Au7InGa3Rh3O14 (space group P63)
functional: r²SCAN
calculated band-gap energy: 0.9 eV